{"formula": "ordered Cr2Ga0.5Al0.5", "sg": "No. 65", "xc": "r2SCAN meta-GGA", "ΔE_f [eV/atom]": -0.1}
{"formula": "CuAu", "sg": "No. 221", "xc": "r2SCAN meta-GGA", "DOS at the Fermi level [per eV per atom]": 0.28}
{"formula": "TcAuAl2", "sg": "No. 123", "xc": "r2SCAN meta-GGA", "plasma frequency [eV]": 5.11, "√⟨v_F²⟩ [×10⁵ m/s]": 8.44, "ρ·λ [×10⁻¹⁶ Ω m²]": 16.3, "lowest free-carrier plasma energy [eV]": 5.01, "highest plasma frequency ω_p in any direction [eV]": 5.31, "resistivity–mean free path product along the best axis [×10⁻¹⁶ Ω m²]": 16.0}
{"formula": "NbB3", "sg": "No. 15", "xc": "r2SCAN meta-GGA", "absorption cross section per unit volume of a small sphere in water from 400 to 700 nm [μm²/μm³]": 16, "absorption cross section per unit volume of a small sphere in water from 700 to 1350 nm [μm²/μm³]": 4.6}